1. Sc2TiB6 [P6/mmm]: PBEsol electronic DOS in a window of about ±0.2 eV centered on the Fermi energy 0.268 states/eV per atom, G_H 227.3 GPa, aggregate Young's modulus Y (VRH) 507.0 GPa, elastic constant C11 569.4 GPa, elastic constant C12 50.51 GPa, elastic constant C13 85.69 GPa
2. Ba4AgIn [P4/mmm]: HISS electronic DOS in a window of about ±0.2 eV centered on the Fermi energy 1.030 states/eV per atom
3. PdTiGe [P63mc]: PBEsol electronic DOS in a window of about ±0.2 eV centered on the Fermi energy 0.402 states/eV per atom
4. La3Cu [Imm2], (100) surface, 9.0 Å film: r²SCAN+SOC electronic DOS in a window of about ±0.2 eV centered on the Fermi energy 1.176 states/eV per atom
5. (11-20) GaCuPdLa surface [R3m], 6.5-Å-thick slab: HSE12s electronic DOS in a window of about ±0.2 eV centered on the Fermi energy 0.528 states/eV per atom
6. Zr2Zn3 [P4/mbm], (100) surface, 9.7 Å film: r²SCAN+D3(BJ)-ATM electronic DOS in a window of about ±0.2 eV centered on the Fermi energy 0.603 states/eV per atom
7. La2PdIn2 [C2/m], (010) surface, 8.0 Å film: HSE06 electronic DOS in a window of about ±0.2 eV centered on the Fermi energy 0.565 states/eV per atom
8. GaAg2SrSi [I4mm]: SOGGA electronic DOS in a window of about ±0.2 eV centered on the Fermi energy 0.382 states/eV per atom
9. (10-10) AlZnNi4Hf2 surface [P-3m1], 10.5-Å-thick slab: r²SCAN+rVV10 electronic DOS in a window of about ±0.2 eV centered on the Fermi energy 0.539 states/eV per atom
10. Ti2MoCu [Fm-3m], (110) surface, 6.5 Å film: rev-vdW-DF2 electronic DOS in a window of about ±0.2 eV centered on the Fermi energy 1.060 states/eV per atom
11. (100) NiSrGe2 surface [Cmmm], 8.3-Å-thick slab: WC electronic DOS in a window of about ±0.2 eV centered on the Fermi energy 0.620 states/eV per atom
12. Ga3PdCa3Ge2 [P-62m]: r²SCAN electronic DOS in a window of about ±0.2 eV centered on the Fermi energy 0.301 states/eV per atom
13. (100) Cu3Ni8 surface [C2/m], 3.8-Å-thick slab: HSE06 electronic DOS in a window of about ±0.2 eV centered on the Fermi energy 0.255 states/eV per atom, near-E_F spin polarization -18.68 %, largest local spin magnetic moment μ_spin 1.026 Bohr magnetons
14. WTe2 [Pmn21], sheet, 1 layer: mBEEF electronic DOS in a window of about ±0.2 eV centered on the Fermi energy 0.142 states/eV per atom
15. AlHf8 [I4/mmm]: MS-PBEl electronic DOS in a window of about ±0.2 eV centered on the Fermi energy 0.952 states/eV per atom
16. (11-20) Al6Cu3Ir surface [P3m1], 6.2-Å-thick slab: PBEsol (remark: doubtful) electronic DOS in a window of about ±0.2 eV centered on the Fermi energy 0.339 states/eV per atom
17. SnIrSe4 [C2/m], 2D form, 1-layer slab: optB86b-vdW electronic DOS in a window of about ±0.2 eV centered on the Fermi energy 0.835 states/eV per atom
18. Sn2TaZrSe8 [P2/m], 2D form, 2-layer slab: LDA (remark: doubtful: the cells may differ in a second way, such as a distortion that only some of them made, so their differences needn't come from the stated change) electronic DOS in a window of about ±0.2 eV centered on the Fermi energy 0.183 states/eV per atom
19. IrRhZn4Si2 [P-6m2], (11-20) surface, 4.0 Å film: r²SCAN electronic DOS in a window of about ±0.2 eV centered on the Fermi energy 0.566 states/eV per atom
20. Sc4CNO2 [I4/mmm], (100) surface, 4.5 Å film: vdW-DF-C09 (remark: doubtful) electronic DOS in a window of about ±0.2 eV centered on the Fermi energy 0.291 states/eV per atom
21. (001) ScTe2 surface [Immm], 13.5-Å-thick slab: PBEsol (remark: doubtful) electronic DOS in a window of about ±0.2 eV centered on the Fermi energy 0.542 states/eV per atom
22. (010) PdRh5Mn6 surface [Cmmm], 6.4-Å-thick slab: PBEsol electronic DOS in a window of about ±0.2 eV centered on the Fermi energy 1.082 states/eV per atom, near-E_F spin polarization 38.65 %, largest local spin magnetic moment μ_spin 3.855 Bohr magnetons
23. (010) Sn3CuNi3 surface [Cm], 10.1-Å-thick slab: PBEsol electronic DOS in a window of about ±0.2 eV centered on the Fermi energy 0.687 states/eV per atom
24. Ti6Bi2P [P-62m], (10-10) surface, 6.3 Å film: PBEsol electronic DOS in a window of about ±0.2 eV centered on the Fermi energy 1.202 states/eV per atom